Computed values

[r2SCAN] Be2GeO4 (Pmn21): formation energy from the elements = -2.40 eV atom⁻¹
[r2SCAN] GaRh3O6 (Pc): bulk modulus K = 244 GPa
[HSE06] ZrSnO4 (Cmmm), temperature: 300: κL along the highest-κL direction (BTE, HSE06, 300 K) = 40.97 W/m·K, directionally averaged lattice thermal conductivity κL of the isotopically pure crystal at room temperature from the HSE06 phonon BTE = 31.22 W/m·K, fraction of the scattering of heat-carrying phonons arising from four-phonon (4ph) processes in an HSE06 Boltzmann transport calculation at room temperature = 3.5 %, phonon mean-free-path at a normalised accumulated thermal conductivity of 0.5 at room temperature (Peierls–Boltzmann equation, HSE06) = 64.0 nm, HSE06 lattice thermal conductivity in the a direction at room temperature from the phonon BTE = 25.61 W/m·K, bb component of the lattice thermal conductivity tensor at room temperature (BTE with HSE06 force constants) = 24.41 W/m·K
[PBEsol] Pt3Ga2 (R-3), (01-18) surface: surface energy per unit area = 1.42 J m-2